DFT results

Measurements on VN (Fm-3m) find a work function of 3.56 eV. PBEsol predicts that a WC-type VN(11-20) slab (P-6m2) (5.4 Å thick layer) has a work function Φ of 4.14 eV.